1. the aqueous conversion of [Ni(C2H4NO2)(H2O)4]⁺ (octahedral, triplet, ligand bound by 1 O on N and 1 carbonyl O, protonated at amide N) to [Ni(C2H4NO2)(H2O)5]⁺ (octahedral, triplet, ligand bound by 1 carbonyl O, protonated at amide N), balanced by liquid water; ligand, in any protonation state: acetohydroxamate: ωB97M-V/SMD//B3LYP-D4 with no outer waters (remark: not checked against measurements; a structure keeps a stray imaginary mode) standard Gibbs energy change at 25 °C 31.7 kJ/mol
2. hydroxylated α-Al2O3(0001) slab carrying 15.3 bridging OH groups per square nanometer of surface, intact adsorbed AlHMe2, at a coverage of 0.73/nm²: r²SCAN on r²SCAN+rVV10 geometries shift of the vacuum level by the adsorbate (relative to the adsorbate-free surface) 0.73 eV
3. Σ27 (115)[1-10] symmetric tilt grain boundary in CsCl-type NiAl: r²SCAN + Landauer transport (remark: this method missed its lab check on pure metals' clean boundaries) specific resistance 0.706 fΩ m², mean electron reflection probability 41.2 %, Landauer conductance per area 0.5838 ×10¹⁵ S/m²
4. the first transition state in the aqueous cleavage of the Si-O bond of Si(OSiH3)3-OH (a cluster model of SiO2) by two HF, 3 further explicit waters, etchant at 1 mol/L, its parts already together, associative path; at this point: Si-F forms: ωB97M-V/SMD//B3LYP-D4 Si-O Wiberg bond order (bond to the leaving group) 0.70, intrinsic atomic orbital charge on the central Si 1.90 e, intrinsic atomic orbital charge on the leaving O -0.85 e, Si-F Wiberg bond order (forming bond) 0.23
5. amorphous InGaZnO4 with a low mass density of 5.53 g cm⁻³, O vacancy (charge +1; the missing O was bonded to 1 In, 1 Ga and 1 Zn; nearest metals In at 2.3 Å, Zn at 2.3 Å, Ga at 2.6 Å, Zn at 3.2 Å and Zn at 3.4 Å): HSE06 on r²SCAN geometries (remark: not checked against measurements; a learned potential made the glass; it may ionize in a larger cell) standard deviation of the whole ESR pattern from In, Ga and H hyperfine splittings 587.7 mT, standard deviation of the whole ESR pattern from In, Ga and H hyperfine splittings (without the nucleus that adds most) 21.7 mT, participation ratio of the spin (as a share of a cell of about 170 atoms) 0.025
6. amorphous HfO2 with 6.7 OH per nm², reaction Zr(NMe2)4 → ZrC8H24N4(H)* (in which the surface's O-H bond parts, with what it took from the surface in brackets; Zr(NMe2)4 = tetrakis(dimethylamido)zirconium), 1.19 nm² cell, gas at 10 Pa: transition-state theory on optB88-vdW//r²SCAN+rVV10 (remark: r2SCAN+rVV10 missed its lab check on sticking probabilities; from a constrained structure, not a true saddle; one patch of a glass that a learned potential made; the product can fall back, so it assumes a further step that takes 1 s; with estimated vibrations) log10 of the net rate per site in s⁻¹, ignoring competing reactions (150 °C) 4.2, log10 of the net rate per site in s⁻¹, ignoring competing reactions (250 °C) 4.1, log10 of the net rate per site in s⁻¹, ignoring competing reactions (350 °C) 1.3, log10 of the net rate per site in s⁻¹, ignoring competing reactions (450 °C) -1.7
7. surface step AlH3(N(CH3)3)* → AlH2(N(CH3)3)* + H* on the Al/Ir-terminated IrAl(110) surface: harmonic transition-state theory on optB88-vdW//rev-vdW-DF2 (remark: the same calculation in rev-vdW-DF2 missed its lab check on barriers; a bond is so stretched that an adsorbate may be little more than its pieces; it probably has a faster way to split) log10 of the backward rate constant in s⁻¹ (300 °C, per site at unit coverages) 10.0
8. H-transfer step from adsorbed CH3C(N)NH to the Co(0001) surface, CH3C(N)NH* → CH3C(N)N* + H*: r²SCAN+rVV10//rev-vdW-DF2 (remark: not checked against measurements) reaction energy (each species adsorbed separately) 0.27 eV